First-principles data

| crystal | case | method | remark | result |
|---|---|---|---|---|
| magnesium on the indium site with added hydrogen near the interface of a-Al2O3 on a-In3GaZn2O8 | 2.4 Å from interface 1 on the amorphous In3GaZn2O8 side | TASK | one site in one model; a metastable level in HSE06; the glass itself may hold the carrier; the same calculation in HSE06 missed its lab check | thermodynamic transition level ε(+2/+1) relative to the valence band maximum of amorphous In3GaZn2O8 0.14 eV |
| an O vacancy with added H and F near the interface of amorphous HfO2 on amorphous In3GaZn2O8 | 0.5 Å into the amorphous In3GaZn2O8 from interface 1 | HISS | one site in one model; the glass itself may hold the carrier; the same calculation in HSE06 missed its lab check | thermodynamic transition level ε(+2/0) relative to the valence band maximum of amorphous In3GaZn2O8 3.06 eV |